Simulation summary

Calculations on Ba₂IF₃ in P3̄m1 with r2SCAN shifted to the HSE06 gap+SOC yield an index of refraction at 589 nm for light polarized perpendicular to the c-axis of 1.79 and a refractive index for 589 nm light polarised parallel to the c-axis of 1.81.
With r2SCAN shifted to the HSE06 gap, we obtain for K2(O2)F2 in P21/c a refractive index n at 589 nm for polarisation normal to (100) of 1.34, a n_b(589 nm) of 1.34 and a refractive index for 589 nm light polarised parallel to the c-axis of 1.43.
With r2SCAN+rVV10 shifted to the HSE06 gap, we obtain for CsKGa2Br8 in R-3 an index of refraction at 589 nm for light polarized perpendicular to the c-axis of 1.80 and a refractive index for 589 nm light polarised parallel to the c-axis of 1.79.
With r2SCAN+rVV10 shifted to the HSE06 gap, we obtain for C₁₈H₂₀Cd₂N₁₀O₁₂ in P1̄ a refractive index at 39° from [001] at a wavelength of 589 nm of 1.57, a refractive index at 589 nm in a direction 38° from the b axis of 1.83 and a refractive index at 52° from [001] at a wavelength of 589 nm of 1.86.
With r2SCAN+U shifted to the HSE06 gap, we obtain for Mn₂CeBa₃O₉ in P3̄m1 an index of refraction at 589 nm for light polarized perpendicular to the c-axis of 2.55 and a refractive index for 589 nm light polarised parallel to the c-axis of 2.59.
Calculations on double perovskite TiMnLa₂O₆ with r2SCAN+U shifted to the HSE06 gap yield a refractive index at 46° from [001] at a wavelength of 589 nm of 2.24, a n_b(589 nm) of 2.26 and a n(589 nm) at 11° from the a axis of 2.26.
With r2SCAN shifted to the HSE06 gap, we obtain for Ca₁₀Si₃O₂₄S₃F₂ in P6̄ an index of refraction at 589 nm for light polarized perpendicular to the c-axis of 1.67 and a refractive index for 589 nm light polarised parallel to the c-axis of 1.68.
Calculations on Ga₂LiKH₈ in R3̄ with r2SCAN shifted to the HSE06 gap yield an index of refraction at 589 nm for light polarized perpendicular to the c-axis of 1.73 and a refractive index for 589 nm light polarised parallel to the c-axis of 1.72.
Calculations on α-AgSO₄ in C2/c with r2SCAN shifted to the HSE06 gap yield a n_b(589 nm) of 2.60, a refractive index n for 589 nm light polarised normal to (001) of 2.88 and a refractive index n along [100] at λ = 589 nm of 9.10.
Calculations on C₄H₅GdN₂O₇S in P2₁/c with r2SCAN+rVV10 shifted to the HSE06 gap yield a n_b(589 nm) of 1.62, a refractive index at 31° from [001] at a wavelength of 589 nm of 1.78 and a n(589 nm) at 49° from the a axis of 1.82.
With r2SCAN shifted to the HSE06 gap, we obtain for HfSc₂K₂S₆ in C2/m a refractive index n for 589 nm light polarised normal to (001) of 2.25, a refractive index n along [100] at λ = 589 nm of 2.53 and a n_b(589 nm) of 2.53.
Calculations on V₄MnMgO₁₂ in C2 with r2SCAN+U shifted to the HSE06 gap yield a refractive index at 5° from [001] at a wavelength of 589 nm of 2.10, a n_b(589 nm) of 2.27 and a refractive index at 589 nm for light polarized almost perpendicular to the bc plane of 2.27.
With r2SCAN+rVV10 shifted to the HSE06 gap, we obtain for C₂₄H₂₀FeN₁₀O₂ in P1̄ a refractive index at 44° from [001] at a wavelength of 589 nm of 1.90, a n(589 nm) at 44° from the a axis of 1.53 and a refractive index at 589 nm in a direction 51° from the b axis of 2.03.
Calculations on SnCuDy₃Se₇ in P6₃ with r2SCAN shifted to the HSE06 gap yield an index of refraction at 589 nm for light polarized perpendicular to the c-axis of 3.23 and a refractive index for 589 nm light polarised parallel to the c-axis of 3.15.
Calculations on HgBiCsBr₆ in P312 with r2SCAN+rVV10 shifted to the HSE06 gap yield an index of refraction at 589 nm for light polarized perpendicular to the c-axis of 2.03 and a refractive index for 589 nm light polarised parallel to the c-axis of 2.01.
Calculations on GdK₃Sb₂O₆ in P3̄m1 with r2SCAN shifted to the HSE06 gap yield an index of refraction at 589 nm for light polarized perpendicular to the c-axis of 1.95 and a refractive index for 589 nm light polarised parallel to the c-axis of 1.85.
With r2SCAN+rVV10 shifted to the HSE06 gap, we obtain for PaGa₂Br₆ in R3̄ an index of refraction at 589 nm for light polarized perpendicular to the c-axis of 1.98 and a refractive index for 589 nm light polarised parallel to the c-axis of 1.99.
With r2SCAN+rVV10 shifted to the HSE06 gap, we obtain for AgSbH2Cl8 in C2/m a n_b(589 nm) of 1.84, a refractive index n along [100] at λ = 589 nm of 1.86 and a refractive index for 589 nm light polarised parallel to the c-axis of 1.94.
With r2SCAN+rVV10 shifted to the HSE06 gap, we obtain for UAuCsS₃ in Cmcm a refractive index n along [100] at λ = 589 nm of 2.63, a n_b(589 nm) of 2.26 and a refractive index for 589 nm light polarised parallel to the c-axis of 2.81.
Calculations on ScZnF₅ in C2/c with r2SCAN shifted to the HSE06 gap yield a refractive index for 589 nm light polarised parallel to the c-axis of 1.46, a refractive index n at 589 nm for polarisation normal to (100) of 1.50 and a n_b(589 nm) of 1.50.
With r2SCAN shifted to the HSE06 gap, we obtain for TaCdLaBaO₆ in Cm a n_b(589 nm) of 2.08, a refractive index at 589 nm for light polarized almost perpendicular to the bc plane of 2.10 and a refractive index at 7° from [001] at a wavelength of 589 nm of 2.11.
Calculations on MnBaS₂ in Pnma with r2SCAN+rVV10 shifted to the HSE06 gap yield a refractive index n along [100] at λ = 589 nm of 2.41, a n_b(589 nm) of 2.44 and a refractive index for 589 nm light polarised parallel to the c-axis of 2.46.
Calculations on Ga2AlSb3 in I-4m2 with r2SCAN+rVV10 shifted to the HSE06 gap yield an index of refraction at 589 nm for light polarized perpendicular to the c-axis of 4.54 and a refractive index for 589 nm light polarised parallel to the c-axis of 4.53.
Calculations on Ba5Ti2N6 in P-1 with r2SCAN shifted to the HSE06 gap yield a refractive index at 589 nm in a direction 55° from the b axis of 2.68, a n(589 nm) at 33° from the a axis of 2.69 and a refractive index at 38° from [001] at a wavelength of 589 nm of 2.77.
Calculations on SrBaAsI in R3m with r2SCAN+rVV10 shifted to the HSE06 gap yield an index of refraction at 589 nm for light polarized perpendicular to the c-axis of 2.85 and a refractive index for 589 nm light polarised parallel to the c-axis of 2.74.
Calculations on BiCuS2 in R-3m with r2SCAN shifted to the HSE06 gap+SOC yield an index of refraction at 589 nm for light polarized perpendicular to the c-axis of 3.70 and a refractive index for 589 nm light polarised parallel to the c-axis of 3.68.
With r2SCAN+rVV10 shifted to the HSE06 gap, we obtain for CdRbCsCl₄ in I4mm an index of refraction at 589 nm for light polarized perpendicular to the c-axis of 1.70 and a refractive index for 589 nm light polarised parallel to the c-axis of 1.71.
With r2SCAN shifted to the HSE06 gap+SOC, we obtain for TlAlPo2 in I4/mcm an index of refraction at 589 nm for light polarized perpendicular to the c-axis of 3.88 and a refractive index for 589 nm light polarised parallel to the c-axis of 4.52.
Calculations on Cr₂MnS₄ in C2/m with r2SCAN shifted to the HSE06 gap yield a refractive index at 45° from [001] at a wavelength of 589 nm of 3.32, a n(589 nm) at 17° from the a axis of 3.55 and a n_b(589 nm) of 3.70.
Calculations on AlYCaO₄ in I4mm with r2SCAN shifted to the HSE06 gap yield an index of refraction at 589 nm for light polarized perpendicular to the c-axis of 1.90 and a refractive index for 589 nm light polarised parallel to the c-axis of 1.94. In experiments on AlYCaO4 (I4/mmm), the refractive index is 1.929 (at 589 nm, greatest principal value) and the refractive index is 1.9077 (at 589 nm, middle principal value).
Calculations on FeCs₃S₃ in Cmce with r2SCAN+rVV10 shifted to the HSE06 gap yield a refractive index n along [100] at λ = 589 nm of 2.21, a n_b(589 nm) of 2.08 and a refractive index for 589 nm light polarised parallel to the c-axis of 2.13.
Calculations on Cu₃Fe₄P₆O₂₄ in P1̄ with r2SCAN+U shifted to the HSE06 gap yield a refractive index at 43° from [001] at a wavelength of 589 nm of 1.78, a refractive index at 589 nm in a direction 41° from the b axis of 1.87 and a refractive index at 589 nm in a direction 49° from the b axis of 1.88.